[vdW-DF-cx] β-SrHN(110), thickness t = 10.4 Å: CBM depth below vacuum = 1.93 eV